Simulation summary

With r²SCAN, we obtain for Au₂BiCl₆Tl [R3̄, No. 148] (remark: doubtful: it relaxed to a cell whose proportions differ from the given one's by over 8%) a mean electronic dielectric constant ε∞ of 4.269 and a direction-averaged n(0) of 2.066.
Calculations on InN₆Sc₂Y₃ [C2/m, No. 12] (+2.4% [010] uniaxial strain) with r²SCAN (remark: doubtful) yield a mean electronic dielectric constant ε∞ of 8.626 and a direction-averaged n(0) of 2.937.
With r2SCAN+D3(BJ), we obtain for CaO₃Sn [C2/m, No. 12] a mean electronic dielectric constant ε∞ of 3.584 and a direction-averaged n(0) of 1.893.
Calculations on SSe₂Zn₃ [Cc, No. 9] with r²SCAN yield a mean electronic dielectric constant ε∞ of 6.080 and a direction-averaged n(0) of 2.466.
Calculations on BeMg2CdTe4 [P-42m] with GGA-PBEsol yield a mean electronic dielectric constant ε∞ of 6.892, a direction-averaged n(0) of 2.625 and an optical anisotropy Δn (ne − no) of -0.045.
With GGA-PBEsol, we obtain for Al₃GaSe₆ [Cm, No. 8] a mean electronic dielectric constant ε∞ of 5.559 and a direction-averaged n(0) of 2.358.
Calculations on LaLuNb₂S₈ [I4̄, No. 82] with r2SCAN+D3(BJ)-ATM (remark: doubtful) yield a mean electronic dielectric constant ε∞ of 8.306 and a direction-averaged n(0) of 2.882.
Calculations on BrCs₂I₃Pb [Immm, No. 71] ((001)-plane biaxial strain: +1.6%) with r²SCAN yield a mean electronic dielectric constant ε∞ of 3.640 and a direction-averaged n(0) of 1.908.
With r²SCAN, we obtain for LiNaNb₂O₆ [R3, No. 146] a mean electronic dielectric constant ε∞ of 3.938, a direction-averaged n(0) of 1.984 and an optical anisotropy Δn (ne − no) of -0.388.
Calculations on CaMg₂Se₆Sr₃ [C2, No. 5] with GGA-PBEsol yield a mean electronic dielectric constant ε∞ of 6.000 and a direction-averaged n(0) of 2.449.
With GGA-PBEsol, we obtain for Ca₃F₈Pb [Pm3̄m, No. 221] a mean electronic dielectric constant ε∞ of 2.610, a direction-averaged n(0) of 1.616 and an optical anisotropy Δn (ne − no) of 0.000.
With r2SCAN+D3(BJ), we obtain for Ge₂HfO₈Zr [I4̄m2, No. 119] ((100)-plane biaxial strain: -1.5%) a mean electronic dielectric constant ε∞ of 4.050 and a direction-averaged n(0) of 2.013.
With GGA-PBEsol, we obtain for CsBaP [P4/nmm] (remark: doubtful) a mean electronic dielectric constant ε∞ of 6.601 and a direction-averaged n(0) of 2.569.
Calculations on AsBiCa₂K₂ [P4mm, No. 99] ((001)-plane biaxial strain: +0.75%) with r2SCAN+D3(BJ)-ATM yield a mean electronic dielectric constant ε∞ of 5.747 and a direction-averaged n(0) of 2.397.
With GGA-PBEsol, we obtain for AgNaS₄Y₂ [Pm, No. 6] a mean electronic dielectric constant ε∞ of 6.268 and a direction-averaged n(0) of 2.504.
Calculations on AgBr₂K [P4/nmm, No. 129] with r²SCAN yield a mean electronic dielectric constant ε∞ of 3.177, a direction-averaged n(0) of 1.782 and an optical anisotropy Δn (ne − no) of -0.061.
With GGA-PBEsol, we obtain for Cu₂GaSe₄Y [I4̄2m, No. 121] (remark: doubtful) a mean electronic dielectric constant ε∞ of 9.169 and a direction-averaged n(0) of 3.028.
With GGA-PBEsol, we obtain for BaZrN2 [P4/nmm] (at 4 GPa) (remark: doubtful) a mean electronic dielectric constant ε∞ of 8.328 and a direction-averaged n(0) of 2.886.
With PBEsol+D4, we obtain for Hg3Ga3Te2SeI3 [P31m] (remark: doubtful) a mean electronic dielectric constant ε∞ of 9.306 and a direction-averaged n(0) of 3.051.
With GGA-PBEsol, we obtain for Cd₂Mg₄OS₅ [Cm, No. 8] (remark: doubtful) a mean electronic dielectric constant ε∞ of 4.909 and a direction-averaged n(0) of 2.216.
Calculations on Ba₂Li₂S₅Zr [C2/m, No. 12] ((001)-plane biaxial strain: +1%) with GGA-PBEsol (remark: doubtful) yield a mean electronic dielectric constant ε∞ of 6.226 and a direction-averaged n(0) of 2.495.
With r²SCAN, we obtain for Cd₃PbSe₆Zn₂ [Cm, No. 8] a mean electronic dielectric constant ε∞ of 7.076 and a direction-averaged n(0) of 2.660.
Calculations on Tl2In2Br5Cl [P1] with r²SCAN yield a mean electronic dielectric constant ε∞ of 4.417 and a direction-averaged n(0) of 2.102.
With GGA-PBEsol, we obtain for Al₂GaP₂Sb [Imm2, No. 44] (remark: doubtful) a mean electronic dielectric constant ε∞ of 11.12 and a direction-averaged n(0) of 3.336.
With GGA-PBEsol, we obtain for zinc-blende CaO a mean electronic dielectric constant ε∞ of 3.339, a direction-averaged n(0) of 1.827 and an optical anisotropy Δn (ne − no) of 0.000. When CaO (NaCl type, Fm-3m) is measured, the electronic permittivity is 3.28. When CaO (cubic, Fm-3m) is measured, the refractive index is 1.83 (at 589 nm, light microscopy).
Calculations on O₄SiSr₂ [Fddd, No. 70] with AK13 yield a mean electronic dielectric constant ε∞ of 2.719 and a direction-averaged n(0) of 1.649. In the lab, O4SiSr2 (phase not stated) shows a refractive index of 1.7275 (at 589 nm, least principal value).
Calculations on Au₂Cl₂CsI [P2₁/m, No. 11] with GGA-PBEsol (remark: doubtful) yield a mean electronic dielectric constant ε∞ of 5.200 and a direction-averaged n(0) of 2.280.
Calculations on Sb₂SiZn [I4̄2d, No. 122] with GGA-PBEsol (remark: doubtful) yield a mean electronic dielectric constant ε∞ of 17.27 and a direction-averaged n(0) of 4.156.
Calculations on AgAl₃As₂Te₂ [P4̄m2, No. 115] ((100)-plane biaxial strain: +1.6%) with GGA-PBEsol (remark: doubtful) yield a mean electronic dielectric constant ε∞ of 9.711 and a direction-averaged n(0) of 3.116.
Calculations on Mg₅Se₄Te [Immm, No. 71] with r2SCAN+D4 yield a mean electronic dielectric constant ε∞ of 6.129 and a direction-averaged n(0) of 2.476.
Calculations on Cs2SnCl3I [I4mm] with r²SCAN (remark: doubtful: two programs disagree under PBEsol) yield a mean electronic dielectric constant ε∞ of 3.602 and a direction-averaged n(0) of 1.898.
With r²SCAN, we obtain for Ca2Al4SeS7 [Pm] a mean electronic dielectric constant ε∞ of 4.609 and a direction-averaged n(0) of 2.147.